| compound | system | method | remark | log10(net TOF / s⁻¹) at 150 °C, without competing reactions | log10(net TOF / s⁻¹) at 250 °C, without competing reactions | log10(net TOF / s⁻¹) at 350 °C, without competing reactions |
|---|---|---|---|---|---|---|
| clean TiN (100) facet | reaction [C2H5O]* + Ru(EtCp)(dmpd) → dmpd* + [C2H5O]Ru(EtCp) (Ru(EtCp)(dmpd) = (2,4-dimethylpentadienyl)(ethylcyclopentadienyl)ruthenium) at a full inhibitor layer of ethanol (bound by EtOH → C2H5O* + ½ H2; 6.7 per nm²), less one molecule per cell,, 1.78 nm² periodic slab, gas held at 10 Pa | transition-state theory on r²SCAN+rVV10 | not checked against measurements; from a constrained structure, not a true saddle; the final products' energy is unknown; with estimated vibrations | -58.7 | -47.8 | -40.3 |